First-principles data

When a C atom (bonded to 3 H and C) of intact adsorbed EtOH on amorphous HfO2 with 6.7 F atoms/nm² (coverage 0.84 × 10¹⁴ cm⁻²) is calculated with HSE06 ΔSCF on r²SCAN+rVV10 geometries (remark: its lab check passed, but had no case like this; one small patch, and a learned potential made the glass; the surface is metastable, as it has a lower form; a bond of the surface opens), the C 1s core-level binding energy (CLBE, from the surface's pre-adsorption vacuum level, aligned to one measured peak) is 290.88 eV.
When a C atom (in a molecule with no bond to the surface; bonded to N and 2 C; C-N 1.38 Å, C-C 1.40 to 1.41 Å) of intact adsorbed benzotriazole on Ru(0001) with one fcc-bound H atom per top-layer Ru atom (coverage 0.99 × 10¹⁴ cm⁻²) is calculated with r²SCAN ΔSCF on r²SCAN+rVV10 geometries (remark: its lab check passed, but had no case like this; a charge-transfer final state, so the main line may lie higher), the C 1s BE (vs. E_F, one-point calibration to experiment) is 285.04 eV.
We ran PBEsol ΔSCF on r²SCAN+rVV10 geometries on a C atom (in C2H6N; bonded to 3 H and N; one of 4 alike) of the adsorbed product of the step Ti(NMe2)3* → Ti(NMe2)2* + NMe2* (earlier: Ti(NMe2)4 dissociates at its bond to NMe2) on pristine Ir(111) (coverage 0.98 × 10¹⁴ cm⁻²) (remark: its lab check passed, but had no case like this; the product may have lower forms) and found that its C 1s BE (vs. E_F, one-point calibration to experiment) is 284.85 eV.
We ran r²SCAN ΔSCF on r²SCAN+rVV10 geometries on a C atom (bonded to 3 F and C; one of 2 alike) of intact adsorbed hexafluoroacetylacetone (enol) on bare bixbyite In2O3(111) (coverage 0.56 per nm²) (remark: its lab check passed, but had no case like this) and found that its C 1s core-level binding energy (CLBE, from the surface's pre-adsorption vacuum level, aligned to one measured peak) is 296.97 eV.
When a C atom (bonded to 3 H and Al; one of 3 alike) of intact adsorbed AlMe3 on (0001)-oriented 4H-SiC with a single OH attached to every outermost silicon atom (coverage 1.02 × 10¹⁴ cm⁻²) is calculated with PBEsol ΔSCF on r²SCAN+rVV10 geometries (remark: its lab check passed, but had no case like this; an idealized termination), the C 1s core-level binding energy (CLBE, from the surface's pre-adsorption vacuum level, aligned to one measured peak) is 287.69 eV and the C 1s CLS relative to the substrate component is -0.17 eV.
When a C atom (bonded to H and 2 C, and to Ti of the surface) of intact adsorbed pyrrole on TiO2(101) (anatase, clean surface) (coverage 0.86 × 10¹⁴ cm⁻²) is calculated with HSE06 ΔSCF on r²SCAN+rVV10 geometries, the C 1s core-level binding energy (CLBE, from the surface's pre-adsorption vacuum level, aligned to one measured peak) is 289.62 eV.
We ran PBEsol ΔSCF on r²SCAN+rVV10 geometries on a C atom (in C9H17N2O3Ti; bonded to H and 2 C; C-C 1.34 to 1.49 Å) of the adsorbed product of the step O-Ti(C5H5)(NMe2)2* + O3 → O-Ti(NMe2)2(C5H5O3)* (earlier: TiCp(NMe2)3 binds at O-H and loses NMe2 as HNMe2) on α-cristobalite SiO2(101) surface with 4.9 single silanol groups per nm² (coverage 0.61 × 10¹⁴ cm⁻²) (remark: its lab check passed, but had no case like this; the product may have lower forms) and found that its C 1s core-level binding energy (CLBE, from the surface's pre-adsorption vacuum level, aligned to one measured peak) is 289.70 eV.
We ran PBEsol ΔSCF on r²SCAN+rVV10 geometries on a C atom (bonded to 3 H and Si; one of 3 alike) of intact adsorbed SiMe3(OMe) on bare Ge(100), with buckled dimers (p(2×2)) (coverage 0.78 per nm²) (remark: its lab check passed, but had no case like this) and found that its C 1s core-level binding energy (CLBE, from the surface's pre-adsorption vacuum level, aligned to one measured peak) is 289.30 eV.
We ran RPBE ΔSCF on r²SCAN+rVV10 geometries on a C atom (in a molecule with no bond to the surface; bonded to H, N and 2 C; one of 2 alike) of intact adsorbed SiH3(NiPr2) on pristine Rh(111) (coverage 1.01 × 10¹⁴ cm⁻²) (remark: its lab check passed, but had no case like this; at best metastable, as a reacted form is lower) and found that its C 1s BE (vs. E_F, one-point calibration to experiment) is 285.04 eV.
When a C atom (in C5H5Ni; bonded to H, 2 C and Ni; one of 5 alike) of reacted NiCp2 (split into C5H5Ni (on N) and C5H5 (on Ti)) on bare TiN(100) (coverage 0.86 per nm²) is calculated with PBEsol ΔSCF on r²SCAN+rVV10 geometries (remark: its lab check passed, but had no case like this; other products may be lower), the C 1s BE (vs. E_F, one-point calibration to experiment) is 284.90 eV.
We ran r²SCAN ΔSCF on r²SCAN+rVV10 geometries on a C atom (in CH3; bonded to 3 H, and to Pt of the surface) of the adsorbed product of the step AlMe2(OiPr) → AlMe(OiPr)* + Me* on bare Pt(111) (coverage 0.94 per nm²) (remark: its lab check passed, but had no case like this; the program warned about the relaxation's electronic state; the product may have lower forms) and found that its C 1s BE (vs. E_F, one-point calibration to experiment) is 282.87 eV.
When a C atom (in a molecule with no bond to the surface; bonded to 3 H and C) of intact adsorbed Pt(MeCp)Me3 on hydroxylated α-Al2O3(0001) slab carrying 15.3 bridging OH groups per square nanometer of surface (coverage 0.73 × 10¹⁴ cm⁻²) is calculated with r²SCAN ΔSCF on r²SCAN+rVV10 geometries (remark: its lab check passed, but had no case like this), the C 1s core-level binding energy (CLBE, from the surface's pre-adsorption vacuum level, aligned to one measured peak) is 289.81 eV.
When a C atom (bonded to H, 2 C and O) of intact adsorbed AlMe2(OiPr) on (2×1)-reconstructed Si(100) surface with each dimer atom capped by one F (coverage 0.85 × 10¹⁴ cm⁻²) is calculated with HSE06 ΔSCF on r²SCAN+rVV10 geometries (remark: its lab check passed, but had no case like this; at best metastable, as a reacted form is lower; less sure, as electrons probably drifted into a level that the hole pulls down), the C 1s core-level binding energy (CLBE, from the surface's pre-adsorption vacuum level, aligned to one measured peak) is 293.03 eV.
We ran PBEsol ΔSCF on r²SCAN+rVV10 geometries on a C atom (bonded to 3 H and C; one of 3 alike) of intact adsorbed tBuOH on (111)-oriented CoSi2 with a bare surface ending in the atomic planes Si, Co, Si (coverage 0.91 × 10¹⁴ cm⁻²) (remark: its lab check passed, but had no case like this; the hole is probably overscreened in this small cell) and found that its C 1s BE (vs. E_F, one-point calibration to experiment) is 285.11 eV.
When a C atom (in C6H14N; bonded to 3 H and C; one of 4 alike) of the adsorbed product of the step SiH3(NiPr2) → SiH3* + NiPr2* on clean InAs(110) (coverage 0.64 × 10¹⁴ cm⁻²) is calculated with r²SCAN ΔSCF on r²SCAN+rVV10 geometries (remark: its lab check passed, but had no case like this; the product may have lower forms), the C 1s core-level binding energy (CLBE, from the surface's pre-adsorption vacuum level, aligned to one measured peak) is 288.80 eV.
When a C atom (in C3H9Si; bonded to 3 H and Si, and to Y of the surface) of reacted SiMe3Cl (split into C3H9Si (on O and Y) and Cl (on Y)) on clean (111) facet of bixbyite-structured Y2O3 (coverage 0.52 × 10¹⁴ cm⁻²) is calculated with PBEsol ΔSCF on r²SCAN+rVV10 geometries (remark: its lab check passed, but had no case like this; other products may be lower), the C 1s core-level binding energy (CLBE, from the surface's pre-adsorption vacuum level, aligned to one measured peak) is 289.61 eV.